formula & symmetry & case & theory & remark & result \\
\hline
Cu$_{4}$FeS$_{4}$ & I-42m & Sn on the Fe site, on 1 of 4 sublattice sites & DFT (PBEsol) & - & density of electronic states g(E) within roughly 0.4 eV on either side of the Fermi level 0.365 states/eV per atom; spin polarization near E$_{F}$ 38.19 %; M$_{tot}$ per cell 11.87 Bohr magnetons; max. atomic spin moment m$_{s}$ 2.906 Bohr magnetons \\
Ru$_{6}$Ta$_{2}$Ti$_{3}$W & Immm & - & r2SCAN-L & doubtful: it includes the strain energy of another functional's geometry & Ta$_{5}$WRu$_{6}$–Ti$_{5}$WRu$_{6}$ mixing energy (Immm endmembers as reference) 37.75 meV atom⁻¹ \\
K$_{4}$N$_{6}$O$_{12}$Ru & R-3 & neutral vacancy on the O sublattice (4-fold site), 46-atom supercell & r2SCAN meta-GGA & - & theoretical largest spacing between adjacent energy levels near the Fermi level 1.381 eV; theoretical electronic gap between occupied and empty levels 1.381 eV \\
Hf$_{3}$Mg$_{3}$Zr & P6$_{3}$/m & neutral Zr interstitial, 28-atom supercell & r2SCAN meta-GGA & - & density of electronic states g(E) within roughly 0.4 eV on either side of the Fermi level 0.720 states/eV per atom \\
Sb$_{3}$Zr$_{5}$ & P6$_{3}$/mcm & - & HSEsol & - & density of electronic states g(E) within roughly 0.4 eV on either side of the Fermi level 0.699 states/eV per atom \\
CaAu5GaGe & Imm2 & - & HSEsol & - & density of electronic states g(E) within roughly 0.4 eV on either side of the Fermi level 0.303 states/eV per atom \\
Al$_{2}$Co$_{3}$Mo$_{3}$ & R32 & (10-10) slab, 8.0 Å slab & r2SCAN meta-GGA & - & density of electronic states g(E) within roughly 0.2 eV on either side of the Fermi level 1.007 states/eV per atom \\
KCuFCl2 & I4/mcm & - & DFT (PBEsol) & - & density of electronic states g(E) within roughly 0.4 eV on either side of the Fermi level 0.251 states/eV per atom \\
Ga$_{3}$La$_{2}$Pt$_{4}$Y & C222 & neutral vacancy on the Pt sublattice (site 3 of 3), 30-atom supercell & HLE17 & doubtful: the average over energy may be far from the value at the Fermi level itself, and can even change the other way & density of electronic states g(E) within roughly 0.4 eV on either side of the Fermi level 1.238 states/eV per atom \\
Ba$_{2}$CuPPd$_{6}$ & R-3m & Zn on the Cu site, on 1 of 4 sublattice sites & DFT (PBEsol) & - & density of electronic states g(E) within roughly 0.4 eV on either side of the Fermi level 0.446 states/eV per atom \\
Ba$_{6}$CaMg & I4/mmm & - & r2SCAN meta-GGA & doubtful: it relaxed to a cell whose proportions differ from the given one's by over 8% & frequency of the lowest Γ-point optical mode (negative values denote imaginary frequencies) 37.50 1/cm \\
Ge$_{3}$SiSn$_{4}$ & I-42m & - & OFR2 & doubtful: it includes the strain energy of another functional's geometry & Ge$_{3}$Si$_{5}$–Ge$_{3}$Sn$_{5}$ mixing energy (I-42m endmembers as reference) 26.31 meV atom⁻¹ \\
Cu$_{3}$Mo$_{4}$O$_{12}$Y & Im-3 & - & HSE06 hybrid DFT & - & density of electronic states g(E) within roughly 0.4 eV on either side of the Fermi level 0.329 states/eV per atom \\
NiRu$_{7}$Si$_{6}$V$_{2}$ & Fmm2 & - & DFT (PBEsol) & - & density of electronic states g(E) within roughly 0.4 eV on either side of the Fermi level 0.567 states/eV per atom; VRu$_{4}$Si$_{3}$–VNi$_{4}$Si$_{3}$ mixing energy (P4/mmm endmembers as reference) 18.62 meV atom⁻¹ \\
HgNV$_{6}$Zn & I4/mmm & - & PBEsol+DMFT & - & maximum dynamically screened moment of a d shell in the paramagnetic state 0.499 Bohr magnetons; largest instantaneous d-shell magnetic moment 1.996 Bohr magnetons; QP mass enhancement 1.520 \\
CuGa2AsTe2(1 0 0) surface & I-4m2, #119 & slab thickness = 4.2 Å & PET-MAD-S 1.6 (machine-learned potential) & - & specific surface energy 0.4 J/m² \\